Calculated properties

Crystal & Case & Method & Remark & log10 uptake rate on W(110) minus log10 uptake rate on SiO$_{2}$ at 250 °C & log10 uptake rate on W(110) minus log10 uptake rate on SiO$_{2}$ at 400 °C & log10 uptake rate on W(110) minus log10 uptake rate on SiO$_{2}$ at 550 °C \\
\hline
pair of bare W(110) and, as its reference, amorphous SiO$_{2}$ with 4.1 OH/nm² & initial uptake of WCl5 after the inhibitor acetylacetone (enol) (100 Pa; a layer with a one-molecule gap in each cell wherever it stays), gas-phase precursor at a pressure of 10 Pa & transition-state theory on r²SCAN+rVV10 (no better than guessing on published processes) & this method missed its lab check on sticking probabilities; first steps on ideal surfaces, not a film's selectivity; one patch of a glass that a learned potential made; the slab has a lower form; this approach missed its lab check on selectivity; uptake on W(110) may be too high & 0.1 & 0.7 & 1.2 \\